CuK2S4V [Fddd] by r2SCAN meta-GGA → lattice parameter a 5.396 angstrom, unit-cell parameter b 12.94 angstrom, unit-cell edge length c 22.71 angstrom, density 2.688 g/cc, ⟨d_NN⟩ 2.460 angstrom, minimum atomic pair distance r_min 2.165 angstrom